compound	space group	theory	average Bader charge of Cu [e]	average Bader charge of Ga [e]	average Bader charge of Al [e]
ordered Cu3Ga0.75Al0.25	P4/mmm	r2SCAN	-0.19	0.24	1.62